Calculated properties

| Compound | Space group | Case | Theory | Theoretical band gap [eV] | measured |
|---|---|---|---|---|---|
| rock-salt InSe | Fm-3m | +0.75% biaxial strain in the (001) plane | DFT-PBEsol | 0.0 | unstrained InSe (phase not stated): band gap = 1.2 eV |